PdAg<sub>2</sub>GaF<sub>6</sub> (P-1), (110)-oriented surface, 9.7 Å film by GGA-PBEsol (remark: doubtful: the cells may differ in a second way, such as a distortion that only some of them made, so their differences needn't come from the stated change) → surface energy per unit area 0.4 J/m2